Simulation summary

CH3CH(ads) → CH2CH(ads) + H(ads) on HfSi(210) (Si termination, b < c < a setting) | RPBE//rev-vdW-DF2 | activation barrier relative to the adsorbed reactant 0.84 eV
the reaction Al(CH3)2F* → Al(CH3)2* + F* on Pt(111) | rev-vdW-DF2 (remark: this method missed its lab check; the barrier may be far too high, as the path may not begin at the reactant's lowest pose; a reactant or product has no intact minimum) | saddle-point energy with respect to the gaseous reactant -0.71 eV
polar Pca2₁ phase of ZrO2 with 3.12 cat.% Y and H on 1.56% of anion sites, fully relaxed at zero stress, one Zr31YO63H special quasirandom structure, uniform switching path that exchanges the polar and spacer layers | r2SCAN+rVV10 | volume per cation at the transition state 34.14 Å^3 | calculated VBM–CBM gap (at the transition state) 4.5 eV
zinc-blende GaP, Ga antisite on the P site, lowest-energy configuration for each charge state | HSE06 (remark: the spin is unsure; not checked against measurements) | lowest eigenvalue of the elastic dipole tensor in charge state 0 (positive for lattice expansion) 2.6 eV | intermediate eigenvalue of the elastic dipole tensor in charge state 0 (positive for lattice expansion) 3.5 eV | maximum eigenvalue of the elastic dipole tensor Pij for q = 0 (positive = expansive) 8.8 eV
the reaction Rh(MeCp)(chd)(g) + 12 H2O(g) → Rh(s) + C6H6(g) + 6 CO2(g) + 33/2 H2(g), chd: 1,3-cyclohexadiene | rev-vdW-DF2 (remark: this method missed its lab check, putting depositions too far uphill) | electronic energy change of the reaction, ΔE 5.18 eV | free energy of reaction, ΔGr, at 200 °C and a partial pressure of 1 bar for each gas -3.22 eV | free energy of reaction, ΔGr, at 300 °C and a partial pressure of 1 bar for each gas -4.36 eV | free energy of reaction, ΔGr, at 400 °C and a partial pressure of 1 bar for each gas -5.55 eV
Si-site vacancy in the interface region of SiO2 on a 4H-SiC(1-100) substrate, 3.7 Å into the 4H-SiC from interface 1, at a site bonded to 4 C, Fermi level at the VBM of 4H-SiC, against Si | r²SCAN (remark: one site in one model; the defect moves or rebonds away from this site; not checked against measurements) | formation energy, charge state +2 4.95 eV | formation energy, charge state +1 5.77 eV | formation energy, charge state 0 7.36 eV
rutile SnO2 [P42/mnm], Cr on Sn's site, in its lowest form at each charge | r²SCAN (remark: the spin is unsure; not checked against measurements) | (0/+1) level relative to the valence band maximum 0.22 eV | ∂(ε(+1/0) − E_VBM)/∂P 9 meV/GPa | pressure coefficient of the (+1/0) transition level relative to the conduction band, as depth below the CBM 44 meV/GPa
pristine monoclinic ZrO2(-111), O atom (bonded to C) of intact adsorbed CO, coverage 0.75 × 10¹⁴ cm⁻² | r2SCAN ΔSCF on r2SCAN+rVV10 geometries (remark: its lab check passed, but had no case like this; less sure, as electrons probably drifted into a level that the hole pulls down) | O 1s binding energy (referenced to the vacuum level of the adsorbate-free surface, calibrated to one measured line) 540.62 eV | O 1s binding energy shift relative to the substrate peak 5.47 eV | screening component of the substrate-referenced oxygen 1s binding-energy shift 1.71 eV
4-layer MoSe2 slab in the AbA CaC AcA CaC stacking configuration, stacking written from the bottom layer up, anion sites capitalized | rev-vdW-DF2 (remark: not checked against measurements; sensitive to the choice of valence shells) | interlayer binding energy Eb per interface 22.86 meV/Å²
α-AlF3(01-12) at the hexacoordinated surface site, reaction Al(C2H5)* + F* + C2H6(g) → Al(C2H5)2* + HF(g) at a top Al atom (originally bonded to 6 F), 1.92 nm² surface cell | ωB97M-V//r2SCAN+rVV10 (remark: not checked against measurements; a state may be metastable) | ΔE_uptake of the ligand 3.39 eV
Al(CH3)ClF* → Al(CH3)F* + Cl* on Al/Ru-terminated RuAl(110) | r2SCAN+rVV10//rev-vdW-DF2 (remark: the same calculation in rev-vdW-DF2 missed its lab check; the slab's lower magnetic state isn't used) | activation barrier relative to the adsorbed reactant 0.13 eV | saddle-point energy with respect to the gaseous reactant -2.08 eV
an O vacancy with added N near the interface of amorphous HfO2 on amorphous SiO2, 2.7 Å into the amorphous HfO2 from interface 1 | TASK (remark: one site in one model; a metastable level in HSE06; the glass itself may hold the carrier; the defect moves or rebonds away from this site; includes a wider rearrangement of the stack; the same calculation in HSE06 missed its lab check) | thermodynamic transition level ε(+3/+2) relative to the valence band maximum of amorphous HfO2 0.58 eV | thermodynamic transition level ε(+2/+1) relative to the valence band maximum of amorphous HfO2 0.78 eV